Zn$_7$BeS$_5$Se$_3$ (P3m1, trigonal) was studied in r2SCAN+rVV10, where its cell volume per atom equals 20 Å^3/atom.

Within r2SCAN+D3(BJ), YInO3 (Pnma) (-0.8% biaxial strain in the (010) plane) is found to have a strain energy of 1.352 meV/atom and a mean in-plane stress σ$_∥$ (positive = tensile) of -2.124 GPa.